First-principles data

- CoCu (100) (C2/m), 12.3 Å film: PET-OMat-S (machine-learned potential) surface energy 1.63 J/m2
- alpha-diarsenic tritelluride (100), 13.9 Å film: PET-MAD-S 1.6 (machine-learned potential) surface energy 0.09 J/m2
- PbSnSSe (R3m), (11-20) surface, 4.2 Å film: DFT (LDA) (remark: doubtful: it includes the strain energy of another functional's geometry) surface energy 0.39 J/m2
- Hf2ZrTi2N5 (110) (I4/mmm), 6.6 Å film: PW91 (remark: doubtful: it includes the strain energy of another functional's geometry) surface energy 1.37 J/m2
- rock-salt baria (110) (Fm-3m), 11.7 Å film: MACE-MPA-0 (machine-learned potential) surface energy 0.64 J/m2
- CoPdSi2 (P21), (001) surface, 13.8 Å film: revPBE (remark: doubtful: it includes the strain energy of another functional's geometry) surface energy 1.11 J/m2
- MgCdSSe (11-20) (P3m1), 10.4 Å film: DFT-PBEsol surface energy 0.41 J/m2
- α-elemental bismuth (11-20), 9.1 Å film: MACE-MPA-0 (machine-learned potential) surface energy 0.26 J/m2 [experiment: Bi (phase not stated): mean surface energy = 0.5 J/m² (513 K)]
- ordered Zr0.5Ti0.5Si (100) (Pmn21), 5.6 Å film: DFT-PBEsol (remark: doubtful: it includes the strain energy of another functional's geometry) surface energy 2.06 J/m2
- Li2AuAlAs2 (11-20) (R3m), 8.5 Å film: RPBE (remark: doubtful: it includes the strain energy of another functional's geometry) surface energy 0.22 J/m2
- rutile (titanium(IV) oxide), (100)-oriented surface, 4.6 Å film: DFT (LDA) (remark: doubtful: it includes the strain energy of another functional's geometry) surface energy 1.06 J/m2 [experiment: TiO2 (rutile, P42/mnm): mean surface energy = 2.2 J/m² (anhydrous surface)]
- Pb2OFCl (Cmme), (110) surface, 10.6 Å film: DFT-PBE surface energy 0.30 J/m2